1. SrAgVTe<sub>3</sub> (strontium silver vanadium telluride) (P2<sub>1</sub>/m), (100) facet, film 7.6 angstroms in thickness: HSE net magnetic moment μ 0.33 μ_B/atom
2. CeSb (cerium monoantimonide) (Fm-3m), (001) facet, film 9.4 angstroms in thickness: PBEsol+SOC net magnetic moment μ 0.38 μ_B/atom
3. Cr4Ni (Fmmm), (010) surface, 7.7 Å film: HSE (remark: doubtful: it includes the strain energy of another functional's geometry) surface energy γ 3.32 J/m²
4. MgY<sub>3</sub>C (magnesium yttrium carbide) (Pm-3m), neutral missing Mg atom (VMg), periodic cell with 40 atoms: OFR2 density of states N(E) averaged over approximately E<sub>F</sub> ± 0.4 eV 0.924 states/eV per atom
5. Hf<sub>2</sub>S (dihafnium sulfide) (P-3m1), (11-20) facet, film 8.5 angstroms in thickness: PET-OMat-S (machine-learned potential) surface energy γ 1.66 J/m²
6. MnHfF<sub>6</sub> (manganese hafnium fluoride) (Fm-3m), Nb at the Hf position (NbHf), 1-in-4 replacement: HSE (remark: doubtful: it includes the strain energy of another functional's geometry) substitutional energy 4.28 eV
7. intermetallic Ca<sub>4</sub>Mg(001) surface (P-42<sub>1</sub>c), film 15.4 angstroms in thickness: WC work function Φ 1.61 eV
8. SrCa<sub>2</sub>TeO<sub>6</sub> (R-3): DFT-LDA calculated largest energy gap near the Fermi level 3.296 eV, calculated gap between the highest occupied and lowest unoccupied levels 3.296 eV
9. Ag<sub>2</sub>InGaSe<sub>2</sub>Te<sub>2</sub>(100) surface (C2), film 9.3 angstroms in thickness: GGA-PBEsol (remark: doubtful: the cells may differ in a second way, such as a distortion that only some of them made, so their differences needn't come from the stated change) electron affinity (EA) 3.98 eV
10. intermetallic La<sub>2</sub>Rh<sub>2</sub>Pd(100) surface (P4/mbm), film 11.0 angstroms in thickness: r²SCAN (remark: doubtful: the cells may differ in a second way, such as a distortion that only some of them made, so their differences needn't come from the stated change) surface energy γ 1.07 J/m²
11. SnPb<sub>2</sub>TeO<sub>4</sub>Br<sub>2</sub> (Amm2): GGA-PBEsol K<sub>0</sub> 50 GPa
12. Ni<sub>5</sub>Zn<sub>2</sub>As (nickel zinc arsenide) (I4/mmm), (100) facet, film 5.4 angstroms in thickness: r²SCAN surface energy γ 1.78 J/m²